Sr10Si10O in C2/m, point defect Ca_Sr (14-fold site), 1 in 20
functional: rMS-RPBEl
density of states within about 0.4 eV of the Fermi level: 0.284 states/eV per atom

ZnSi3O7 in Cc
functional: DFT (PBEsol)
calculated widest gap near the Fermi level: 4.187 eV
calculated gap between filled and empty levels: 4.187 eV